| formula | space group | theory | reflectance (450 nm) [%] | reflectance (550 nm) [%] | reflectance (633 nm) [%] | reflectance (650 nm) [%] |
|---|---|---|---|---|---|---|
| NiTeS2 | R-3m | DFT (r2SCAN) | 52 | 53 | 55 | 56 |
| La8Rh3IrAu4 | R-3m | DFT (r2SCAN) | 44 | 51 | 63 | 63 |
| Zr3CNS | P-3m1 | DFT (r2SCAN) | 42 | 59 | 64 | 65 |
| tetragonal La2Sc2Si2C | I4/mmm | DFT (r2SCAN) | 38 | 40 | 44 | 46 |
| tetragonal YCo2SiP | I4mm | DFT (r2SCAN) | 38 | 38 | 38 | 40 |
| hexagonal BaRhCu | P-6m2 | DFT (r2SCAN) | 46 | 45 | 48 | 49 |
| tetragonal La5Ru2Ge | I4/mcm | DFT (r2SCAN) | 57 | 59 | 58 | 58 |
| monoclinic La6As2SeS3 | C2/m | r2SCAN+rVV10 | 25 | 18 | 8 | 7 |
| orthorhombic Ti6TaAl5 | Cmmm | DFT (r2SCAN) | 53 | 58 | 60 | 59 |
| orthorhombic Ca2LaIn3 | Cmmm | DFT (r2SCAN) | 59 | 60 | 61 | 61 |
| orthorhombic BaMgAgAl2 | Imm2 | DFT (r2SCAN) | 54 | 60 | 57 | 56 |
| monoclinic Y4Ni2Zn5 | P2/m | DFT (r2SCAN) | 50 | 61 | 64 | 65 |
| monoclinic Mg2NiGa6 | C2/m | DFT (r2SCAN) | 70 | 71 | 73 | 73 |
| monoclinic Pd6P | P21/c | DFT (r2SCAN) | 54 | 56 | 60 | 61 |
| orthorhombic Zn6InGa6 | Immm | DFT (r2SCAN) | 89 | 88 | 88 | 88 |
| Ni6ZnAl | P-6m2 | DFT (r2SCAN) | 60 | 66 | 68 | 68 |
| cubic Y12MgCu6 | Im-3 | DFT (r2SCAN) | 55 | 55 | 56 | 56 |
| AcRh2Si | Cmcm | DFT (r2SCAN) | 49 | 49 | 52 | 53 |
| Mg2B | R-3m | DFT (r2SCAN) | 84 | 84 | 84 | 83 |
| hexagonal Sc3Ru3As2P | P-62m | DFT (r2SCAN) | 47 | 46 | 47 | 47 |
| Cu3SeS2 | Cmcm | DFT (r2SCAN) | 29 | 22 | 16 | 15 |
| tetragonal ordered Sn2Sb0.5As2.5 | I4/mmm | DFT (r2SCAN) | 79 | 79 | 77 | 76 |
| rhombohedral SrScZn17 | R3m | DFT (r2SCAN) | 69 | 63 | 59 | 59 |
| monoclinic BaAu2In2 | C2/m | DFT (r2SCAN) | 53 | 56 | 64 | 66 |